Calculated properties

Crystal; Symmetry; Functional; Result
MgAl2O4; Cmce; HSE06 hybrid DFT; calculated direct band gap 5.388 eV
RbCaClBr2; Cmcm; TASK; mh* (harmonic average over directions) 1.578 m₀